{"formula": "WMo3S8", "sg": "P-6m2, #187", "case": "same cell size and shape as WMo3Se8", "xc": "PBE0@PBE", "theoretical VBM–CBM gap [eV]": 1.65}